Calculated properties

Formula & System & Theory & Remark & Hf 4f7/2 binding energy shift relative to the substrate peak [eV] \\
\hline
HfO$_2$(001) (monoclinic, clean surface) & surface Hf atom (bonded to 4 O and 2 H; 0.8 Å below the adsorbate-free surface's top heavy atom) beside reacted Si2H6 (split into H5Si2 (on Hf and O) and H (on Hf)), adsorbed at a surface density of 0.95 × 10¹⁴ per cm² & HSE06 ΔSCF on r²SCAN+rVV10 geometries & its lab check passed, but had no case like this; the surface is metastable, as it has a lower form; other products may be lower; less sure for a transition metal in a compound & -0.17 \\